Computed values

According to DFT (r2SCAN), the (102) surface of Ta4MoMn [No. 123] (without spin polarization) has a workfunction of 4.5 eV.

At the r²SCAN+rVV10 level, the (0001) surface of Ni2Se3 [No. 163] shows a workfunction of 4.9 eV.

According to DFT (r2SCAN), the (010) surface of Ca7Sn3O2 [No. 65] has a workfunction of 3.5 eV.

At the DFT (r2SCAN) level, the (103) surface of AgRuO4 [No. 88] shows a workfunction of 5.3 eV.

According to DFT (r2SCAN), the (11-1) surface of Ti4V3 [No. 11] has a workfunction of 3.5 eV.

At the DFT (r2SCAN) level, the (210) surface of ZrRh3B [No. 221] shows a workfunction of 4.0 eV.

At the DFT (r2SCAN) level, the (010) surface of Mn3FeGe2 [Amm2] shows a workfunction of 4.3 eV.

According to DFT (r2SCAN), the (110) surface of HfZrTi2P2 [No. 107] has a workfunction of 3.7 eV.

According to DFT (r2SCAN), the (100) surface of Nb2NiAs [P21/m] (no spin) has a workfunction of 4.4 eV.

According to DFT (r2SCAN), the (001) surface of β-ditantalum hydride has a workfunction of 4.4 eV.

At the r²SCAN+rVV10 level, the (10-1) surface of Y2NiZn [No. 11] (without spin polarization) shows a workfunction of 3.2 eV.

According to DFT (r2SCAN), the (10-11) surface of Ti6ON [No. 163] has a workfunction of 3.2 eV.

According to DFT (r2SCAN), the (102) surface of Ca5GeSi2 [No. 140] has a workfunction of 3.0 eV.

At the DFT (r2SCAN) level, the (011) surface of Ni2Pd [No. 71] shows a workfunction of 4.5 eV.

At the DFT (r2SCAN) level, the (210) surface of antiperovskite La3SnN shows a workfunction of 2.6 eV.

At the DFT (r2SCAN) level, the (201) surface of SmNiSb2 [No. 129] (without spin polarization) shows a workfunction of 4.4 eV.

According to r²SCAN+rVV10, the (10-14) surface of SrGaSn [No. 194] has a workfunction of 3.8 eV.

At the r²SCAN+rVV10 level, the (201) surface of SrPtAs [P213] shows a workfunction of 3.5 eV.

According to DFT (r2SCAN), the (10-14) surface of Sc2AsS [No. 166] has a workfunction of 3.2 eV.

At the DFT (r2SCAN) level, the (101) surface of RhZn4 [No. 87] shows a workfunction of 4.2 eV.

At the DFT-LDA level, the (100) surface of Nb2Te2Se [No. 12] shows a workfunction of 4.6 eV.

At the DFT (r2SCAN) level, the (0001) surface of Ba3Al3Si2 [No. 194] shows a workfunction of 2.0 eV.

At the DFT (r2SCAN) level, the (101) surface of Zr2Co3Ge4 [No. 64] shows a workfunction of 4.3 eV.

According to DFT (r2SCAN), the (105) surface of Y2BC2 [No. 139] has a workfunction of 2.9 eV.